Computed values

crystal & symmetry & case & method & E(ε) − E(0) [meV/atom] & shearing stress [GPa] \\
\hline
monoclinic ordered SnS$_{0.6}$Se$_{1.4}$ & Cm & [010], [100] shear strain component = +2.25% & PBE+D3(BJ) & 1.185 & 0.681 \\